Task: estimate the r2SCAN meta-GGA result for Ir3 Mo2 Pt1 W2 (space group Pmm2).
Answer: unit-cell parameter a 4.449 Å, cell parameter along the b axis 5.513 Å and lattice constant c 4.854 Å

Task: estimate the r2SCAN meta-GGA result for Co6 Ga1 Ge1 Nb4 (space group P-6m2).
Answer: V/N 12.9 Å³ per atom

Q: What does r2SCAN meta-GGA give for the (001) surface of CaIr4Si2 (space group P42/mnm) (3.8 Å film)?
A: The calculated energy gap is 0.00 eV.

Task: estimate the PBEsol+U result for As substituting for O in LiNbO3-type ZnTiO3 (space group R3c) (1 in 24).
Answer: calculated HOMO-LUMO gap 0.354 eV

Task: estimate the HSEsol result for the (010) surface of ZnO (space group Pbca) (9.6 Å film).
Answer: calculated energy gap 2.84 eV
When bulk ZnO (wurtzite, P63mc) is measured, the band gap is 3.44 eV (low temperature).

Task: estimate the r2SCAN meta-GGA result for the neutral Rh(Sc) defect (site 3 of 3) in Rh4 Sc5 Sn1 (space group P4/mmm) (40-atom supercell, referenced to the pure elements) (remark: doubtful).
Answer: formation energy E_f 1.54 eV

Task: estimate the DFT (PBEsol) result for the Fe(Cr) defect in Cr1 Cu3 Se4 (space group P-43m) (1-in-4 replacement).
Answer: average DOS within approximately ±0.4 eV of the Fermi level 0.367 states/eV per atom, spin polarization around the Fermi energy 80.73 %, net μ_spin per cell 6 Bohr magnetons and largest on-site spin moment 3.007 Bohr magnetons

Q: What does HSE06 hybrid DFT give for Ca3Y3P3Te2S (space group Cm)?
A: The G_Hill is 41.53 GPa, the Hill-averaged Young's modulus is 101.3 GPa, the excess enthalpy over a mechanical mixture of R3m CaYPTe and R3m CaYPS is 23.42 meV/atom, the ν (Hill average) is 0.220, the polycrystalline P-wave velocity is 5.322 km s⁻¹ and the aggregate shear-wave velocity VS is 3.190 km s⁻¹.